We ran r2SCAN+rVV10 on La$_2$GeS (R$\bar{3}$m) and found that its bulk modulus is 66 GPa.
We ran DFT-r2SCAN on LaAu6Ga4 (P-6m2) and found that its bulk modulus is 114 GPa.
We ran DFT-r2SCAN on BaCo2(AsO4)2 (R-3) and found that its bulk modulus is 67 GPa.
We ran DFT-r2SCAN on Ba$_2$NiScPO$_3$ (P4/nmm) and found that its bulk modulus is 95 GPa.
When TbPO4 (P21/c) is calculated with DFT-r2SCAN, the bulk modulus is 139 GPa.
When PtSnTe (Pca21) is calculated with DFT-r2SCAN, the bulk modulus is 106 GPa.
When orthorhombic La-123 is calculated with DFT-r2SCAN, the bulk modulus is 125 GPa.
We ran DFT-r2SCAN on β-Y$_5$Mg$_{24}$ and found that its bulk modulus is 42 GPa.
We ran DFT-r2SCAN on La3MgAlS7 (P63) and found that its bulk modulus is 59 GPa.
We ran r2SCAN+rVV10 on Mg3O(OH)4 (P-3m1) and found that its bulk modulus is 67 GPa.
We ran DFT-r2SCAN on Mg2Pt2Ga (Immm) and found that its bulk modulus is 116 GPa.
When Re2RhPt8 (C2/m) is calculated with DFT-r2SCAN, the bulk modulus is 289 GPa.
We ran DFT-r2SCAN on Mg$_3$NiO$_4$ (Pm$\bar{3}$m) and found that its bulk modulus is 179 GPa.
When KAuCd$_3$ (Cmcm) is calculated with DFT-r2SCAN, the bulk modulus is 35 GPa.
We ran r2SCAN+U on CaCuF$_4$ (I4/mcm) and found that its bulk modulus is 88 GPa.
When Cu2ZnSiS4 (Pmn21) is calculated with DFT-r2SCAN, the bulk modulus is 87 GPa.
We ran DFT-PBEsol on TaNi$_9$Sb$_2$ (P4/mmm) and found that its bulk modulus is 205 GPa.
When Pt6CdZn3 (P21/m) is calculated with DFT-r2SCAN, the bulk modulus is 200 GPa.
When Ca$_2$AlF$_7$ (Pnma) is calculated with DFT-r2SCAN, the bulk modulus is 78 GPa.
When BaAg$_5$ (P6/mmm) is calculated with DFT-r2SCAN, the bulk modulus is 63 GPa.
When Bi$_2$MgTiO$_6$ (bismuth magnesium titanate) (Pc) is calculated with r2SCAN+rVV10, the bulk modulus is 102 GPa.
We ran DFT-r2SCAN on LaIr2Zn2 (P4/mmm) and found that its bulk modulus is 130 GPa.
When Cs$_{12}$FeIr$_3$F$_{28}$ (Immm) is calculated with DFT-r2SCAN, the bulk modulus is 22 GPa.
When Ba3Ti4O9 (C2) is calculated with r2SCAN+U, the bulk modulus is 132 GPa.
When Fe$_{10}$OF$_{19}$ (Amm2) is calculated with r2SCAN+U, the bulk modulus is 113 GPa.
When MoGe (P213) is calculated with DFT-r2SCAN, the bulk modulus is 201 GPa.
When paramelaconite (Cu$_4$O$_3$) is calculated with DFT-PBEsol, the bulk modulus is 138 GPa.
We ran r2SCAN+U on Y$_{24}$Cu$_7$FeO$_{48}$ (P$\bar{1}$) and found that its bulk modulus is 151 GPa.
When In$_4$AsP$_3$ (Amm2) is calculated with r2SCAN+rVV10, the bulk modulus is 68 GPa.
We ran r2SCAN+rVV10 on tetragonal zircon BiVO4 (I41/amd) and found that its bulk modulus is 130 GPa. When BiVO4 (C2/c) is measured, the bulk modulus is 150 GPa.
We ran r2SCAN+rVV10 on Ti$_2$Pd$_2$Pt (Cmcm) and found that its bulk modulus is 194 GPa.
We ran DFT-r2SCAN on Mn$_3$FeCo$_4$ (P4/mmm) and found that its bulk modulus is 205 GPa.